{"compound": "hafnium(IV) silicate (HfSiO₄)", "space_group": "I4₁/amd, No. 141", "system": "As interstitial", "method": "HSE06 hybrid DFT", "remark": "a lower state may be missing; a charge may not be stable; the carriers may be the host's own; a further charge may be stable; this method missed its lab check", "lowest stable charge [e]": -5}
{"compound": "InAlP2", "space_group": "P-4m2", "system": "interstitial Si", "method": "HSE06 hybrid DFT", "remark": "a lower state may be missing; a charge may not be stable; this method missed its lab check", "lowest stable charge [e]": -2}